Simulation summary

Calculations on ScCu4In [F-43m] with DFT-PBEsol yield a V/N of 14.1 Å³ per atom.